Computed values

Q: What does PBEsol give for Mo on Ge's site in diamond-cubic Ge (Fd-3m) (neutral, 2 unpaired electrons) (remark: from a small supercell, whose images affect the defect strongly)?
A: The Mo–Ge interatomic distance (4 closest Ge neighbours) is 2.47 angstrom.